Compound; Symmetry; System; Functional; Remark; Result
ordered GaSe0.625S0.375; P3m1; zinc-on-gallium substitution (Zn_Ga) (site 2 of 8), 1 in 24; Hartree-Fock; doubtful; total spin magnetic moment of the cell 1 Bohr magnetons
α-La2W2O9; -; potassium-on-tungsten substitution (K_W) (5-fold site), 1 in 4; r²SCAN+D3(BJ); -; "total spin magnetic moment of the cell 5 Bohr magnetons; highest spin moment of any atom 1.121 Bohr magnetons"
Rb2MnBr4; I4/mmm; Sr substituting for Rb, 1 in 8; DFT (PBEsol); doubtful; "total spin magnetic moment of the cell 0.059 Bohr magnetons; highest spin moment of any atom 4.197 Bohr magnetons"
HgZn3S3Te; P3m1; P substituting for S (next to 3 Hg and 1 Zn), 1 in 12; DFT (r2SCAN); doubtful: the moment doesn't fit the electron count, so bands are partly filled on this k-mesh; "total spin magnetic moment of the cell 0.556 Bohr magnetons; highest spin moment of any atom 0.063 Bohr magnetons"
Hf3Ge2; P4/mbm; manganese-on-germanium substitution (Mn_Ge), 1 in 12; DFT (r2SCAN); doubtful; total spin magnetic moment of the cell 2.696 Bohr magnetons
Pd2Se3; -; neutral palladium vacancy defect (Vac_Pd) in a sheet, 20-atom cell; DFT-LDA; doubtful; "total spin magnetic moment of the cell 0.359 Bohr magnetons; highest spin moment of any atom 0.059 Bohr magnetons"
Pd5Au2Cu; Pbam; nickel-on-palladium substitution (Ni_Pd) (site 3 of 3), 1 in 20; r²SCAN+rVV10; doubtful; total spin magnetic moment of the cell 1.687 Bohr magnetons
TiNbNi2Si4; P4mm; arsenic-on-silicon substitution (As_Si) (site 2 of 3), 1 in 16; DFT (PBEsol); doubtful; total spin magnetic moment of the cell 0.828 Bohr magnetons
rock-salt YN; Fm-3m; Ru substituting for Y, 1 in 16; DFT (PBEsol); -; "total spin magnetic moment of the cell 1 Bohr magnetons; highest spin moment of any atom 0.502 Bohr magnetons"
ReO2F3; P2_1/c; tungsten-on-rhenium substitution (W_Re), 1 in 8; DFT (r2SCAN); -; "total spin magnetic moment of the cell 1 Bohr magnetons; highest spin moment of any atom 0.692 Bohr magnetons"
Pb2HfSnO6; R3; gallium-on-lead substitution (Ga_Pb) (site 1 of 2), 1 in 6; DFT (PBEsol); -; "total spin magnetic moment of the cell 1.001 Bohr magnetons; highest spin moment of any atom 0.392 Bohr magnetons"
Rb2CoNi2S4; Fmmm; neutral interstitial hydrogen (H_i), 36-atom cell; DFT (r2SCAN); -; "total spin magnetic moment of the cell 3 Bohr magnetons; highest spin moment of any atom 1.071 Bohr magnetons"